rocksalt MgSe [Fm-3m], V_Se / r2SCAN with HSE06 band edges (remark: further charges may be stable) / emission width at 300 K (hole capture at charge +1) 0.47 eV
tetragonal barium titanium oxide Ba3Ti2O7 [I4/mmm], (100) slab, terminated by Ba3Ti2O7 over Ba3Ti2O7 / r2SCAN meta-GGA / calculated gap at face 1.25 eV
cubic strontium lanthanum oxide SrLa2O4 [Fd-3m], Mg_La / r2SCAN with HSE06 band edges (remark: further charges may be stable) / emission width at 300 K (electron capture at charge 0) 0.62 eV
spinel MgSc2Se4, Zr_Sc, in the growth environment that most promotes this defect / r2SCAN with HSE06 band edges / formation energy with Fermi level at valence band top (charge +1) -1.31 eV / formation energy with Fermi level at valence band top (charge 0) 0.43 eV / formation energy with Fermi level at valence band top (charge -1) 2.56 eV
orthorhombic bismuth gallium oxide Bi3GaO6 [Cmc2_1], (010) slab, terminated by 2 O over O / r2SCAN meta-GGA / surface energy 0.39 J/m2
cubic Li2Mg2P3O9N [P2_13], V_N / r2SCAN with HSE06 band edges / transition level above valence band (+3/+1) 2.40 eV / transition level below conduction band (+3/+1) 5.06 eV / transition level above valence band (+1/0) 4.55 eV / transition level below conduction band (+1/0) 2.90 eV / transition level above valence band (0/-1) 4.80 eV / transition level below conduction band (0/-1) 2.66 eV
orthorhombic barium niobium oxide BaNb2O6 [Pbam], V_Ba / r2SCAN with HSE06 band edges / transition level above valence band (+2/+1) 0.62 eV / transition level below conduction band (+2/+1) 3.46 eV
orthorhombic intermetallic Sr3In5 [Cmcm], (001) slab, terminated by a half-occupied layer of SrIn over Sr / r2SCAN meta-GGA / outer atoms move out from slab middle (Sr) -0.12 Å / outer atoms move out from slab middle (In) -0.31 Å